Calculated properties

crystal; symmetry; case; theory; remark; calculated smallest direct gap [eV]; measured
Al4TeSe2S; P3m1; keeping the Ga4TeSe2S lattice; HSEsol; -; 2.137; -
CdSiN2; P3m1; keeping the ZnSiN2 lattice; r2SCAN0; -; 2.229; -
MoSSe; -; 2D slab; HSE06; -; 2.301; -
galena (PbS); Fm-3m; -; GW (G0W0@PBEsol); -; 0.617; smallest direct gap = 0.41 eV (rocksalt, 300 K)
YGa2AlN4; Pm; uniaxial strain ε = -0.8% along [100]; revTPSS; -; 1.728; -
Hf4SeS3Te4; -; sheet, +2% biaxial strain in its plane; PBE; doubtful: the gap is so narrow that the bands may be crossed or inverted; 0.058; -
AgCl; P63mc; -; HSE06@PBE; -; 2.618; AgCl (Fm-3m): smallest direct gap = 5.15 eV
BiSb3SeTe5; Cm; -; HSE06@PBE; doubtful: the gap is so narrow that the bands may be crossed or inverted; 0.027; -